With HSEsol, we obtain for trigonal Hg3Zn3Se5Te (P3m1, trigonal) a calculated min. direct gap of 0.445 eV.

Calculations on monoclinic AgSeO3 (P21/m, monoclinic) with r²SCAN yield a calculated min. direct gap of 0.965 eV.

With HSE, we obtain for monoclinic Cs2Sr2STe2 (C2/m, monoclinic) a calculated min. direct gap of 3.369 eV and a hole effective mass (harmonic mean over directions) of 2.423 mₑ.

Calculations on trigonal BeSiN2 (P3m1, trigonal) with r²SCAN yield a calculated min. direct gap of 4.537 eV.

Calculations on Ba2GeS3 (C2/c) with HSE yield a calculated min. direct gap of 3.107 eV and a median energy of optical transitions of 5.520 eV.

With DD-r2SCANH, we obtain for rhombohedral MgBe4SSe4 (R3m, rhombohedral) a calculated min. direct gap of 4.467 eV.

Calculations on orthorhombic BaMgLa2O5 (Immm, orthorhombic) with PBEsol+D3 yield a calculated min. direct gap of 2.813 eV.

With WC, we obtain for trigonal Li2AgF3 (P-3m1, trigonal) a calculated min. direct gap of 2.301 eV.

Calculations on Au2ClF3 (C2) (+5.4% shear strain between [001] and [010]) with LDA+SOC (remark: doubtful: the gap is so narrow that the bands may be crossed or inverted) yield a calculated min. direct gap of 0.147 eV.

Calculations on rhombohedral PbZrO3 (R-3, rhombohedral) (uniaxial strain ∥ [0001]: +0.5%) with GLLB-SC yield a calculated min. direct gap of 5.818 eV.

Calculations on epsilon-TeI4 with rSCAN yield a calculated min. direct gap of 1.827 eV.

As measured, unstrained Na0.5Bi0.5TiO3 (alloy, R3c) has an optical gap of 3.03 eV (ceramic, direct-gap Tauc extrapolation, UV-visible Tauc plot). Calculations on NaBiTi2O6 (Cmm2) (on the lattice of NaBiSn2O6) with mBJ yield a calculated min. direct gap of 3.331 eV.

With HSE, we obtain for monoclinic K2NaLiPbO4 (Cm, monoclinic) a calculated min. direct gap of 2.702 eV.

With HSE, we obtain for orthorhombic Cs3NbO2S2 (Imm2, orthorhombic) (cell parameters taken from Cs3VO2S2) a calculated min. direct gap of 4.227 eV.

Calculations on rhombohedral ordered GaTe0.5S0.5 (R3m, rhombohedral) with HSE06+D3 yield a calculated min. direct gap of 1.451 eV.

Calculations on Al7P6Sb (Cm) (at 1 GPa) with r²SCAN yield a calculated min. direct gap of 0.826 eV.